| compound | system | method | remark | result |
|---|---|---|---|---|
| In-Zn-O in the amorphous phase (In:Zn at. ratio 1:5) | Zn atom (bonded to 4 O at 1.95 to 2.11 Å), sample 6, generated by quenching, no defect introduced | DFT (r2SCAN) | such values missed their lab check; a learned potential made the glass | QCC C_Q for Zn-67 35.9 MHz; asymmetry parameter η of the electric field gradient tensor 0.26 |
| bare Si0.5Ge0.5(100) in the p(2×2) buckled-dimer reconstruction | C atom (bonded to H and 2 C; C-C 1.38 to 1.43 Å) of intact adsorbed Ru(EtCp)2, adsorbate coverage of 0.82 per nm² | PBEsol ΔSCF on r²SCAN+rVV10 geometries | not checked against measurements; one random arrangement of the alloy; partly dissociated, with a bond stretched by over 18%; less sure, as electrons probably drifted into a level that the hole pulls down | core-level C 1s binding-energy shift (relative to C bonded to H, 2 C and Ru in gaseous Ru(EtCp)2, 1.43, 1.43 and 2.18 Å from its heavy neighbours) -0.94 eV |
| decomposition of HF* to F* and H* on the (110) surface of Al3Ti, Al-terminated and precovered with 15.0 F per nm² | 1.4 nm² surface supercell | harmonic transition-state theory on RPBE//rev-vdW-DF2 | the surface itself rearranges; the layer rearranges into a higher form than its reference, and a lower one may exist; an adsorbed state may be short-lived; the layer has a lower arrangement that the search missed; the barrier may be too high, as the path starts above the reactants' lowest state; counts from the reactant's rearranged layer; the top may be too high, as its layer is in a higher form than the reactant's; may include a further rebuilding of the surface; a lower path, on which other bonds change too, may exist; the saddle is mainly another motion than the bond's breaking | common logarithm of the rate constant of the back reaction in s⁻¹ per site, at 300 °C and unit coverages -14.7 |
| a-InGaZnO (In:Ga:Zn = 4:1:1) | O atom (bonded to 3 In and 1 Zn at 1.99 to 2.34 Å), sample 6, generated by quenching, no defect introduced | HSE06 on r²SCAN geometries | such values missed their lab check; a learned potential made the glass | NQCC C_Q for ¹⁷O 2.64 MHz |
| amorphous In-Zn oxide (In:Zn = 5:1) | Zn atom (bonded to 4 O; 2.65 Å from the defect) at an O vacancy (charge 0; the missing O was bonded to 2 In and 2 Zn; nearest metals In at 1.6 Å, Zn at 1.9 Å, In at 2.2 Å, Zn at 2.7 Å and In at 3.8 Å) | DFT (r2SCAN) | not checked against measurements; a learned potential made the glass; it may ionize in a larger cell; with the core hole its sign may differ | ΔEB(Zn 1s, initial state) with respect to the pristine-film Zn average 0.43 eV; initial-state Zn 1s core-level shift (CLS) from the same atom's binding energy in the pristine structure 0.56 eV |
| [CH3][N]1[SiH2]2[N]([CH3])[C]12[CH3] adsorbed on Ni/Si-terminated NiSi(010) (axes b < a < c) | - | RPBE//rev-vdW-DF2 | the same calculation in rev-vdW-DF2 missed its lab check; a bond is so stretched that an adsorbate may be little more than its pieces; some starts fell apart, so it may be short-lived | energy of formation from CH4(g), NH3(g), SiH4(g) and H2(g) 4.89 eV |
| anatase TiO2:Gd,H (1 Gd replacing Ti, 1 interstitial H, 8-formula-unit cell) | most stable configuration found, fully relaxed cell, P1 symmetry, ideal anatase axes with a ≤ b | DFT (LDA) | the same calculation in r2SCAN+rVV10 missed its lab check; the cell is polar, so this may be a frozen ferroelectric's response | soft-mode share of the c-axis lattice permittivity 0.19 |
| the reaction CHNH2* → CHNH* + H* on Al/Cu-terminated θ-CuAl2(101) | - | optB88-vdW//rev-vdW-DF2 | not checked against measurements | reaction energy relative to isolated adsorbed species, without coadsorbate interactions -0.20 eV |
| near-interface V_N–H complex for h-BN on single-layer MoS2 | 1.8 Å into the h-BN from interface 1 | HSE06+D3(BJ) | one site in one model; shallow levels aren't counted; includes a wider rearrangement of the stack; its depth differs with its charge | stable charge state with the Fermi level at the VBM of monolayer MoS2 2 e; charge state with the lowest formation energy for EF at the CBM of ML MoS2 0.00 e |
| hydroxylated rutile SnO2(110) with 4.7 terminal OH and 4.7 μ-OH per nm² | reaction O-H* + Sn(OtBu)4 → O-Sn(OtBu)3* + tBuOH (first ligand exchange), surface cell area 1.29 nm² | r²SCAN+rVV10 | sensitive to the slab's thickness | difference in zero-point energy between the separated products and the separated reactants (products minus reactants) 0.01 eV |
| the reaction O3* → O2* + O* on Ir(211) precovered with 9.1 O per nm² | 1.09 nm² cell | rev-vdW-DF2 | this method missed its lab check on clean surfaces' barriers; the layer has a lower arrangement that the search missed; the layer rearranges into a higher form than its reference, and a lower one may exist; the search may have missed a lower arrangement of the layer; any barrier to entering the layer is left out; no saddle, as the path falls straight to the products | maximum energy along the proposed reaction path, relative to the gas-phase reactant -0.97 eV |
| I-covered CoSi2(111), Si-Co-Si trilayer terminated (0.9 I per nm², starting from the bare surface) | surface unit cell of 1.10 nm² | RPBE//r²SCAN+rVV10 | - | work function 4.83 eV; ΔWF vs. unmodified surface -0.22 eV |